Simulation summary

When an Y dopant on a Ge site in rutile GeO$_2$ (spin state with total moment 2 μB for defect charge +1 and 1 μB for defect charge 0) is calculated with HSE06 hybrid DFT, the transition level above valence band (+1/0) is 0.12 eV and the transition level below conduction band (+1/0) is 3.65 eV.

We ran PBEsol on r2SCAN geometries on Re diffusing by the vacancy mechanism in cubic PtAl$_2$ (Fm-3m, cubic) (substitutional on the Al site, paired with V_Al) (remark: not checked against measurements; a structure wasn't relaxed in its final electronic state; activation energies built on it missed their lab check) and found that its migration barrier (in all three dimensions) is 2.10 eV and its top of the highest hop in which the guest moves (above the lowest guest-vacancy pair) is 2.15 eV.

When a Zn interstitial defect in cubic ordered In$_{0.25}$Al$_{0.75}$P (P-43m, cubic) (alloy with an ordered atomic arrangement) is calculated with r2SCAN meta-GGA (remark: a lower state may be missing; the spin is unsure), the unpaired electrons (charge +2) is 0.0, the unpaired electrons (charge +1) is 1, the unpaired electrons (charge 0) is 0.0 and the local moment on the Zn atom (charge +1, in its PAW sphere) is 0.13 μB.

When the reaction Ti(C6H6)2* → Ti(C6H6)* + C6H6* on Si/Ti-terminated Ti5Si3(0001) is calculated with harmonic transition-state theory on r2SCAN+rVV10//rev-vdW-DF2 (remark: the same calculation in rev-vdW-DF2 missed its lab check on barriers; run without spin, with rev-vdW-DF2's change with spin added), the log10 of the forward rate constant in s⁻¹ (200 °C) is 5.9, the log10 of the forward rate constant in s⁻¹ (300 °C) is 7.2, the log10 of the forward rate constant in s⁻¹ (400 °C) is 8.1 and the log10 of the reaction probability per collision from the gas (300 °C) is 0.0.

We ran r2SCAN meta-GGA on W on Cu's site in amorphous Cu50Zr50 (mean over sites) (remark: not checked against measurements; a learned potential made the glass) and found that its substitution energy (against bulk W and bulk Cu) is 1.26 eV.

We ran r2SCAN meta-GGA on an O atom (neighbours Zn at 1.91 Å (which has 5 O), Zn at 1.93 Å (5 O), Zn at 1.95 Å (5 O), Ga at 2.08 Å (5 O); 3.65 Å from the defect) at an O vacancy holding one H (charge +1; as H on metal; the missing O was bonded to 2 In and 2 Zn; nearest metals Zn at 2.0 Å, In at 2.1 Å, In at 2.1 Å, Ga at 3.7 Å and Ga at 3.7 Å) in In-Ga-Zn oxide (amorphous, 5:1:6 metal atomic ratio) (remark: such values missed their lab check; a learned potential made the glass; includes a lasting rearrangement of the glass) and found that its quadrupole coupling C_Q of ¹⁷O is -2.49 MHz and its field-gradient asymmetry η is 0.48.

We ran PBEsol on HSE06 geometries on Sn on Zn's site with added H (charge +3; 6.2 Å into the amorphous InGaZn4O7 from the interface; nearest its centre are O at 1.4 Å, O at 1.7 Å and Zn at 2.0 Å) in a stack of a-Al$_2$O$_3$ on a-InGaZn$_4$O$_7$ (remark: atoms' shifts narrowly missed their lab check; one small model of the interface; includes a wider rearrangement of the stack) and found that its initial-state O 1s binding-energy shift caused by the defect (one atom 1.4 Å from the defect's centre) is 0.78 eV, its initial-state O 1s binding-energy shift caused by the defect (one atom 1.7 Å from the defect's centre) is 1.05 eV, its initial-state Zn 2p binding-energy shift caused by the defect (one atom 2.0 Å from the defect's centre) is 0.79 eV, its initial-state O 1s binding-energy shift caused by the defect (one atom 2.4 Å from the defect's centre) is 1.87 eV, its initial-state O 1s binding-energy shift caused by the defect (one atom 2.8 Å from the defect's centre) is 0.54 eV and its initial-state Zn 2p binding-energy shift caused by the defect (one atom 3.0 Å from the defect's centre) is 0.79 eV.

When Ti on Si's site next to interstitial C in 4H-SiC (P63mc) (4H polytype, charge +1, spin 1/2, on the quasi-cubic site of Si, about Cs symmetry, nucleus: Ti with 6 C at 1.98 to 2.59 Å, part of the defect, 2.31 Å from the atom with the most spin) is calculated with r2SCAN on HSE06 geometries (remark: transition-metal guests' couplings missed their lab check; this charge is never the stable one; the orbital term is left out, and may be large; in a test radical the isotropic part was over 25% off the all-electron value), the axial ⁴⁷Ti hyperfine coupling b (A∥ = a + 2b) is 4.10 MHz.

When a Cu dopant on a La site in A-type La$_2$O$_3$ (charge +2, spin 1, about C1 symmetry, nucleus: O with 5 La at 2.67 to 2.78 Å and 2 O at 2.95 to 2.98 Å, with the most spin, mean of 2 alike) is calculated with PBEsol on HSE06 geometries (remark: a lower, rearranged state exists), the isotropic ¹⁷O hyperfine coupling a is -9.71 MHz, the axial ¹⁷O hyperfine coupling b (A∥ = a + 2b) is -40.1 MHz, the quadrupole coupling eQVzz/h of ¹⁷O is -9.38 MHz and the net spin on the atom (in its Voronoi cell) is 0.577 electrons.

When N2H4 adsorbed on Mo(321) precovered with 2.7 CH2CHCH2 per nm² (1.11 nm² cell) is calculated with RPBE//rev-vdW-DF2 (remark: the same calculation in rev-vdW-DF2 missed its lab check on clean surfaces; the layer rearranges into a higher form than its reference, and a lower one may exist), the adsorption energy (negative if bound) is -0.22 eV and the change in adsorption energy from the clean surface (positive if weaker) is 0.92 eV.

When the bond scission of adsorbed Al(CH$_2$CHCH$_2$)(C$_2$H$_5$) that gives Al(C$_2$H$_5$)* and CH$_2$CHCH$_2$* on the Al-terminated (10-11) surface of Ni$_2$Al$_3$ is calculated with harmonic transition-state theory on RPBE//rev-vdW-DF2 (remark: the saddle has no imaginary mode on a rigid slab), the log10 of the forward rate constant in s⁻¹ (200 °C) is 12.6, the log10 of the forward rate constant in s⁻¹ (300 °C) is 12.6, the log10 of the forward rate constant in s⁻¹ (400 °C) is 12.6 and the log10 of the backward rate constant in s⁻¹ (300 °C, per site at unit coverages) is 6.2.

We ran ωB97X-D3(BJ) on the gas-phase ligand exchange SiH3N(CH3)2 + Si(CH3)3(N(CH3)2) → SiH2(N(CH3)2)2 + SiH(CH3)3 and found that its Si-N distance (new bond in the first product) is 1.71 Å, its Si-N Mayer bond order (new bond in the first product) is 1.12, its Hirshfeld charge on the Si in the first product is 0.38 e, its Si-H distance (new bond in the second product) is 1.49 Å, its Si-H Mayer bond order (new bond in the second product) is 0.94 and its Hirshfeld charge on the Si in the second product is 0.36 e.

When the third transition state in the aqueous cleavage of the Si-Ge bond of SiH2-Ge on an edge of a ten-atom cage cut from silicon and capped with H, as on a (100) face, with Si elsewhere (a cluster model of SiGe) by HF (3 further explicit waters, etchant at 1 mol/L, associative path; at this point: 2 H transfers) is calculated with B3LYP-D4/C-PCM, the Si-Ge distance (bond to the leaving group) is 3.664 Å and the magnitude of the imaginary frequency is 971 cm-1.

We ran r2SCAN meta-GGA on silver interstitial in amorphous W$_{39}$Si$_{23}$N$_{38}$ (starting positions at the largest voids, after relaxation, mean over sites) (remark: a learned potential made the glass) and found that its Bader charge of Ag (at the easiest hop's saddle) is 0.20 e, its Bader volume of Ag (at the easiest hop's saddle) is 16.9 Å³, its magnetic moment of Ag (at the easiest hop's saddle) is 0 μB and its distance from Ag to its nearest atom (at the easiest hop's saddle) is 2.23 Å.

We ran PBEsol on HSE06 geometries on a Ge dopant on a Si site complexed with a P dopant on a Si site in β-Si$_3$N$_4$ (P6$_3$/m, hexagonal) (charge 0, spin 1/2, about C1 symmetry, nucleus: Si with 4 N at 1.72 to 1.74 Å, 5.93 Å from the atom with the most spin) (remark: this charge is never the stable one; the isotropic part lacks core polarization) and found that its isotropic ²⁹Si hyperfine coupling a is -34.9 MHz and its axial ²⁹Si hyperfine coupling b (A∥ = a + 2b) is -1.67 MHz.

We ran PBEsol on HSE06 geometries on a Mg dopant on an Al site complexed with an O dopant on a N site in w-AlN (charge +1, spin 1/2, about Cs symmetry, nucleus: N with 3 Al at 1.91 Å and 1 Mg at 2.21 Å, with the most spin) and found that its isotropic ¹⁴N hyperfine coupling a is 7.16 MHz, its axial ¹⁴N hyperfine coupling b (A∥ = a + 2b) is 15.8 MHz, its quadrupole coupling eQVzz/h of ¹⁴N is 2.55 MHz and its net spin on the atom (in its Voronoi cell) is 0.342 electrons.